First-principles data

CdMnOF2 (Cc, No. 9) by r²SCAN+U => ρ 5.49 g/cm^3